DFT results

* clean wurtzite ZnO(10-10), I atom (in H2ISi; bonded to Si, and to Zn of the surface) of reacted SiH2I2 (split into H2ISi (on O and Zn) and I (on Zn)), coverage = 0.75/nm2: HSE06 ΔSCF on r²SCAN+rVV10 geometries (remark: its lab check passed, but had no case like this; other products may be lower) E_B(I 3d5/2) (adsorbate-free surface E_vac = 0, calibrated to one experimental line) 625.86 eV
* (101) face of alpha-cristobalite SiO2 carrying 4.9 hydroxyls per square nanometre as single silanols, I atom (in HIOSb; bonded to Sb; accepting an H bond from O) of the adsorbed product of the step O-SbI2* + H2O → O-SbI(OH)* + HI (earlier: SbI3 binds at O-H and loses I as HI), coverage = 0.61/nm2: r²SCAN ΔSCF on r²SCAN+rVV10 geometries (remark: its lab check passed, but had no case like this; the product may have lower forms; less sure, as electrons probably drifted into a level that the hole pulls down) E_B(I 3d5/2) (adsorbate-free surface E_vac = 0, calibrated to one experimental line) 626.09 eV